Computed values

DFT (r2SCAN) predicts that Hf substituted at the Cu position in non-crystalline Cu₅₀Ta₅₀ (averaged over sites) (remark: this method missed its lab check; a learned potential made the glass; only 1 site gave a value; sites were chosen for an easy hop of the host's atom) has an E_a(vacancy hop) − E_a(Cu self-hop), from barrier difference minus vacancy binding of -0.49 eV. PBEsol on r2SCAN geometries gives Zr on Cu's site in amorphous Cu50Ta50 (mean over sites) (remark: the same calculation in r2SCAN missed its lab check; a learned potential made the glass; only 1 site gave a value; sites were chosen for an easy hop of the host's atom) an E_a(vacancy hop) − E_a(Cu self-hop), from barrier difference minus vacancy binding of -0.53 eV.